lead copper selenide PbCu2Se2 in No. 62; r2SCAN+rVV10; crystallographic density Dx 8.14 g cm⁻³; energy relative to competing phases 64 meV/atom; E_coh 3.64 eV atom⁻¹
SiP2N4S in No. 9; r2SCAN+rVV10; crystallographic density Dx 3.01 g cm⁻³; energy relative to competing phases 166 meV/atom; E_coh 4.78 eV atom⁻¹